Simulation summary

compound	space group	functional	remark	MgCdGa₄O₈–MgCdAl₄O₈ mixing energy (F-43m endmembers as reference) [meV/atom]
MgCdAl2Ga2O8	Imm2	AM05	doubtful: it includes the strain energy of another functional's geometry	4.706
MgCdAl3GaO8	R3m	DFT (PBEsol)	-	3.416